Simulation summary

Task: estimate the DFT-r2SCAN result for GeSi$_7$ (space group No. 156) (-0.5% (10$\bar{1}$0) biaxial strain).
Answer: theoretical E$_g$ 0.49 eV

Q: What does N12 give for HgZn$_3$Se$_2$Te$_2$ (space group No. 156)?
A: The lowest optical phonon frequency at Γ (imaginary shown as negative) is 23.53 cm⁻¹.

Task: estimate the MS0 result for Ba$_3$FeNb$_2$O$_9$ (space group No. 164).
Answer: net magnetization 0.27 μB/atom

Q: What does DFT-PBEsol give for CdMg4O5 (space group I-4m2) (remark: without LO-TO splitting)?
A: The highest-frequency Γ mode without LO–TO splitting is 634 cm⁻¹.